Calculated properties

Compound, System, Functional, Remark, Result
amorphous La2Hf2O7, "reaction La-O + HCl → La-Cl + H-O of one molecule with one La-O bond, at one 2.41 Å bond picked for a low transition state and for a low product, with the attacked La bonded to 6 O, and the leaving O to 1 Hf and 2 La at angles of 86° and 117° to the bond", PBE0-D3(BJ) on r2SCAN+rVV10 geometries, a learned potential made the glass; the molecule falls apart with no barrier; the attacked bond doesn't fully break, calculated gap of the cell at Γ (in the product) 6.21 eV
amorphous ZrO2, "reaction Zr-O + CH3OH → Zr-OCH3 + H-O of one molecule with one Zr-O bond, at one 2.13 Å bond picked as typical, with the attacked Zr bonded to 6 O, and the leaving O to 3 Zr at angles of 110° and 143° to the bond", PBE0-D3(BJ) on r2SCAN+rVV10 geometries, a learned potential made the glass; the molecule splits at another bond first; the attacked bond doesn't fully break, calculated gap of the cell at Γ (in the product) 5.87 eV
a-C:H network whose H atomic fraction is 36% (represented by C₉₆H₅₄), "reaction C=C + HBr → C(Br)-CH of one molecule with one C=C bond, at one 1.34 Å bond picked as typical, with the attacked C bonded to 1 H and 2 C, and the double bond's other C to 3 C at angles of 114° and 123° to the bond", PBE0-D3(BJ) on r2SCAN+rVV10 geometries, the glass is a bond-switching model; the highest of 2 saddles, calculated gap of the cell at Γ (at the transition state) 2.45 eV
Y₂O₃ in non-crystalline form, "reaction Y-O + HCl → Y-Cl + H-O of one molecule with one Y-O bond, d(Y–O) = 2.27 Å, bond selected for a low-lying product, attacked Y 7-fold coordinated by O, leaving O 4-fold coordinated by Y, angles 93°, 123°, 133° to the bond", PBE0-D3(BJ) on r2SCAN+rVV10 geometries, a learned potential made the glass, calculated gap of the cell at Γ (before the molecule comes) 6.05 eV
amorphous SiOCN with 11 at.% H (Si₄₀O₄₀N₁₈C₁₀H₁₄ model), "reaction Si-O + CH3OH → Si-OCH3 + H-O of one molecule with one Si-O bond, one site chosen for a low-lying TS, d(Si–O) = 1.63 Å, ∠Si–O–Si = 144°, 4 O on the attacked Si, 2 Si on the leaving O", PBE0-D3(BJ) on r2SCAN+rVV10 geometries, the glass is a bond-switching model, "calculated gap of the cell at Γ (before the molecule comes) 6.46 eV; calculated gap of the cell at Γ (with the molecule beside it, before it reacts) 6.43 eV; calculated gap of the cell at Γ (at the transition state) 6.41 eV; calculated gap of the cell at Γ (in the product) 6.45 eV"
amorphous La2Si2O7, "reaction La-O + H2 → La-H + H-O of one molecule with one La-O bond, at one 2.43 Å bond picked as typical, with the attacked La bonded to 8 O, and the leaving O to 1 Si and 2 La at angles of 108° and 157° to the bond", r2SCAN+rVV10, a learned potential made the glass; the attacked bond doesn't fully break, calculated gap of the cell at Γ (at the transition state) 3.93 eV; calculated gap of the cell at Γ (in the product) 3.59 eV
Nb₂O₅ in non-crystalline form, "reaction Nb-O + H2S → Nb-SH + H-O of one molecule with one Nb-O bond, one bond chosen for a low-lying TS, d(Nb–O) = 3.39 Å, ∠Nb–O–Nb = 113° and 134° from this bond, 5 O on the attacked Nb, 2 Nb on the leaving O", PBE0-D3(BJ) on r2SCAN+rVV10 geometries, a learned potential made the glass, "calculated gap of the cell at Γ (before the molecule comes) 5.04 eV; calculated gap of the cell at Γ (with the molecule beside it, before it reacts) 4.51 eV"
borophosphosilicate glass with a 3:2:14 molar ratio of boron to phosphorus to silicon (model composition Si₂₈B₆P₄O₇₅), "reaction P-O + CH3OH → P-OCH3 + H-O of one molecule with one P-O bond, at one 1.58 Å bond between the attacked P (bonded to 4 O) and the leaving O (bonded to 1 P and 1 Si, bond angle 137°), selected for its low transition state", PBE0-D3(BJ) on r2SCAN+rVV10 geometries, the glass is a bond-switching model, "calculated gap of the cell at Γ (before the molecule comes) 7.73 eV; calculated gap of the cell at Γ (with the molecule beside it, before it reacts) 7.18 eV; calculated gap of the cell at Γ (in the product) 7.80 eV"
HfSiO₄ in non-crystalline form, "reaction Si-O + NH3 → Si-NH2 + H-O of one molecule with one Si-O bond, at one 1.59 Å bond between the attacked Si (bonded to 4 O) and the leaving O (bonded to 1 Si and 1 Hf, bond angle 117°), selected for its low transition state", PBE0-D3(BJ) on r2SCAN+rVV10 geometries, a learned potential made the glass, "calculated gap of the cell at Γ (before the molecule comes) 6.72 eV; calculated gap of the cell at Γ (with the molecule beside it, before it reacts) 6.83 eV"
"silicon (amorphous, hydrogenated, 10 at.% H, cell formula H₁₂Si₁₀₈)", "reaction Si-H + HCl → Si-Cl + H2 of one molecule with one Si-H bond, one 1.49 Å Si–H bond picked for a low transition state, attacked Si bonded to H at 1.49 Å and Si at 2.40, 2.44 and 2.47 Å, leaving H bonded to 1 Si", r2SCAN+rVV10, a learned potential made the glass, "calculated gap of the cell at Γ (before the molecule comes) 1.25 eV; calculated gap of the cell at Γ (with the molecule beside it, before it reacts) 1.25 eV; calculated gap of the cell at Γ (in the product) 1.22 eV"
SnO₂ in non-crystalline form, "reaction Sn-O + NH3 → Sn-NH2 + H-O of one molecule with one Sn-O bond, one bond chosen for a low-lying TS, d(Sn–O) = 2.05 Å, ∠Sn–O–Sn = 106° and 126° from this bond, 5 O on the attacked Sn, 3 Sn on the leaving O", PBE0-D3(BJ) on r2SCAN+rVV10 geometries, a learned potential made the glass, "calculated gap of the cell at Γ (before the molecule comes) 3.08 eV; calculated gap of the cell at Γ (with the molecule beside it, before it reacts) 3.19 eV"
amorphous Al3O3N, "reaction Al-O + NH3 → Al-NH2 + H-O of one molecule with one Al-O bond, at one 1.98 Å bond picked for a low transition state, with the attacked Al bonded to 4 O and 1 N, and the leaving O to 3 Al at angles of 89° and 138° to the bond", PBE0-D3(BJ) on r2SCAN+rVV10 geometries, a learned potential made the glass; the attacked bond doesn't fully break; a higher saddle may lie on the way, calculated gap of the cell at Γ (at the transition state) 5.61 eV
hydrogenated amorphous silicon carbonitride (SiCN:H) with 21% H (modelled as Si46N32C26H28), "reaction Si-C + HCl → Si-Cl + H-C of one molecule with one Si-C bond, at one 1.92 Å bond picked as typical, with the attacked Si bonded to 1 H, 1 N and 2 C, and the leaving C to 4 Si at angles of 97°, 111° and 119° to the bond", r2SCAN+rVV10, the glass is a bond-switching model; this glass's gap and easiest reactions may be those of defects, calculated gap of the cell at Γ (before the molecule comes) 3.15 eV
CaMgSi₂O₆ in non-crystalline form, "reaction Mg-O + NH3 → Mg-NH2 + H-O of one molecule with one Mg-O bond, one typical bond of length 1.99 Å, attacked Mg linked to 5 O, leaving O linked to 1 Si, 1 Mg and 1 Ca making 101° and 114° with the bond", PBE0-D3(BJ) on r2SCAN+rVV10 geometries, a learned potential made the glass; the product is barely a minimum, calculated gap of the cell at Γ (at the transition state) 6.12 eV; calculated gap of the cell at Γ (in the product) 5.96 eV
amorphous SiO₂ containing one OH for every six silicon atoms (simulated as Si₃₆O₇₅H₆), "reaction Si-OH + HBr → Si-Br + H2O of one molecule with one Si-OH bond, local environment of one typical 1.61 Å bond: 4 O around the attacked Si, 1 H and 1 Si on the leaving O, whose remaining bond makes 125° with that bond", r2SCAN+rVV10, the glass is a bond-switching model; a higher saddle may lie on the way, calculated gap of the cell at Γ (at the transition state) 4.52 eV
GeSe₂ in non-crystalline form, "reaction Se-Se + HCl → Se-Cl + H-Se of one molecule with one Se-Se bond, at one 2.4 Å bond picked for a low transition state, with the attacked Se bonded to 1 Ge and 1 Se, and the leaving Se to 1 Ge and 1 Se at an angle of 94° to the bond", PBE0-D3(BJ) on r2SCAN+rVV10 geometries, a learned potential made the glass, "calculated gap of the cell at Γ (before the molecule comes) 2.36 eV; calculated gap of the cell at Γ (with the molecule beside it, before it reacts) 2.35 eV; calculated gap of the cell at Γ (in the product) 2.38 eV"
amorphous In2O3, "reaction In-O + CH3OH → In-OCH3 + H-O of one molecule with one In-O bond, at one 2.16 Å bond picked as typical, with the attacked In bonded to 6 O, and the leaving O to 4 In at angles of 100°, 110° and 127° to the bond", r2SCAN+rVV10, a learned potential made the glass; the molecule falls apart with no barrier, calculated gap of the cell at Γ (in the product) 1.30 eV
amorphous HfAl2O5, "reaction Hf-O + HBr → Hf-Br + H-O of one molecule with one Hf-O bond, at one 2.07 Å bond picked as typical, with the attacked Hf bonded to 7 O, and the leaving O to 1 Al and 2 Hf at angles of 109° and 114° to the bond", r2SCAN+rVV10, a learned potential made the glass, calculated gap of the cell at Γ (before the molecule comes) 4.63 eV
PSG with a cation fraction P/(P + Si) of 1/9 (model Si₃₂P₄O₇₄), "reaction P-O + CH3OH → P-OCH3 + H-O of one molecule with one P-O bond, attack at the P of one PO4 unit, 1.59 Å bond picked for low final-state energy, leaving O shared by 2 P with a bridging angle of 132°", PBE0-D3(BJ) on r2SCAN+rVV10 geometries, the glass is a bond-switching model; the highest of 2 saddles; the H passes by way of another atom; a higher saddle may lie on the way, calculated gap of the cell at Γ (at the transition state) 7.26 eV
amorphous Si₄₂C₁₀O₆₄ cell representing H-free SiOC with 9 at.% C, "reaction Si-C + HCl → Si-Cl + H-C of one molecule with one Si-C bond, at one 1.97 Å Si–C bond selected for a low transition-state energy, attacked Si coordinated by 2 O and 2 C, leaving C by 4 Si at 84°, 104° and 129° to that bond", PBE0-D3(BJ) on r2SCAN+rVV10 geometries, the glass is a bond-switching model, "calculated gap of the cell at Γ (before the molecule comes) 6.84 eV; calculated gap of the cell at Γ (with the molecule beside it, before it reacts) 6.82 eV; calculated gap of the cell at Γ (at the transition state) 6.09 eV; calculated gap of the cell at Γ (in the product) 6.71 eV"
Ta₃N₅ in non-crystalline form, "reaction Ta-N + H2 → Ta-H + H-N of one molecule with one Ta-N bond, one typical site with d(Ta–N) = 2.01 Å, CN(attacked Ta) = 6 N, CN(leaving N) = 4 Ta, ∠Ta–N–Ta = 87°, 94° and 152° to this bond", PBE0-D3(BJ) on r2SCAN+rVV10 geometries, a learned potential made the glass, "calculated gap of the cell at Γ (before the molecule comes) 3.08 eV; calculated gap of the cell at Γ (with the molecule beside it, before it reacts) 3.07 eV"
amorphous Ga2O3, "reaction Ga-O + NH3 → Ga-NH2 + H-O of one molecule with one Ga-O bond, at one 1.84 Å bond picked as typical, with the attacked Ga bonded to 4 O, and the leaving O to 3 Ga at angles of 114° and 114° to the bond", PBE0-D3(BJ) on r2SCAN+rVV10 geometries, a learned potential made the glass, "calculated gap of the cell at Γ (before the molecule comes) 4.52 eV; calculated gap of the cell at Γ (with the molecule beside it, before it reacts) 4.07 eV"
amorphous GeSe, "reaction Ge-Ge + H2S → Ge-SH + H-Ge of one molecule with one Ge-Ge bond, at one 2.6 Å bond picked as typical, with the attacked Ge bonded to 3 Se and 1 Ge, and the leaving Ge to 2 Se and 1 Ge at angles of 94° and 103° to the bond", r2SCAN+rVV10, a learned potential made the glass, "calculated gap of the cell at Γ (before the molecule comes) 0.90 eV; calculated gap of the cell at Γ (with the molecule beside it, before it reacts) 0.96 eV"